Simulation summary

Crystal, Method, Remark, Result
a-GeSb4Se5, r2SCAN+rVV10, a learned potential made the glass, volumetric mass density 5.172 g/cm3; elastic modulus 19.5 GPa; mean coordination number 2.68; mean bond length 2.637 Å; formation energy per atom -0.125 eV/atom
amorphous Ge29Se36S35, r2SCAN+rVV10, a learned potential made the glass, volumetric mass density 3.419 g/cm3; elastic modulus 14.5 GPa; mean coordination number 2.58; mean bond length 2.299 Å; formation energy per atom -0.217 eV/atom
amorphous cobalt-phosphorus alloy (78 at.% Co and 22 at.% P), DFT-r2SCAN, a learned potential made the glass, volumetric mass density 8.051 g/cm3; mean coordination number 11.9; mean bond length 2.481 Å; formation energy per atom -0.125 eV/atom
a-B15.4Ca13.8Si11.3O59.5, r2SCAN+rVV10, a learned potential made the glass, volumetric mass density 2.635 g/cm3; elastic modulus 64.3 GPa; cation coordination number (mean) 4.46; mean bond length 1.937 Å; formation energy per atom -2.98 eV/atom
amorphous La54Nb36Y10 oxide, r2SCAN+rVV10, a learned potential made the glass, volumetric mass density 5.768 g/cm3; elastic modulus 87.9 GPa; cation coordination number (mean) 6.74; mean bond length 2.326 Å; formation energy per atom -3.48 eV/atom
"amorphous arsenic-antimony-tellurium-sulfur (20 at.% As, 41 at.% Sb, 27 at.% Te and 12 at.% S)", r2SCAN+rVV10, a learned potential made the glass, volumetric mass density 5.496 g/cm3; elastic modulus 22.8 GPa; mean coordination number 2.74; mean bond length 2.740 Å; formation energy per atom 0.0184 eV/atom
"amorphous cobalt-iron-boron alloy (41 at.% Co, 40 at.% Fe and 19 at.% B)", DFT-r2SCAN, a learned potential made the glass, volumetric mass density 7.855 g/cm3; mean coordination number 12.3; mean bond length 2.453 Å; formation energy per atom 0.00992 eV/atom
amorphous germanium-selenium (9 at.% Ge and 91 at.% Se), r2SCAN+rVV10, a learned potential made the glass, volumetric mass density 4.172 g/cm3; elastic modulus 11.6 GPa; mean coordination number 2.18; mean bond length 2.367 Å; formation energy per atom 0.0100 eV/atom